3C polytype of SiC (F-43m) with boron substituting for 3.12% of the carbon at a dopant density of 1.5×10²¹ cm⁻³, neutral dopants on a regular lattice, r2SCAN cell of the dopant-free crystal, SOC off
functional: TASK on r2SCAN geometries
remark: not checked against measurements; its carriers are neither clearly free nor bound; the valence band edge is ill-defined
calculated mean energy of the minority-spin impurity band in the gap (above the valence band edge): 0.18 eV
calculated bottom of the minority-spin impurity band in the gap (above the valence band edge): -0.07 eV
calculated top of the minority-spin impurity band in the gap (above the valence band edge): 0.37 eV
filling of the minority-spin impurity band in the gap: 58 %
share on B of the minority-spin impurity band in the gap: 18 %
share on B's neighbors of the minority-spin impurity band in the gap: 18 %

adsorbed XeF2 on fluorinated monoclinic-phase HfO2(001) with a bridging F density of 7.6 nm⁻², coverage 0.95 × 10¹⁴ cm⁻², molecular state
functional: r2SCAN+rVV10
remark: one of several forms of this termination; the surface is metastable, as it has a lower form; at best metastable, as a reacted form is lower in r2SCAN+rVV10
deformation energy of the surface: 0.20 eV
deformation energy of the adsorbate: 0.09 eV
interaction energy of the deformed adsorbate and surface: -1.36 eV
nonlocal dispersion term of the adsorption energy: -0.25 eV
zero-point energy change on adsorption: 0.02 eV
highest harmonic wavenumber of the adsorbate: 562 cm-1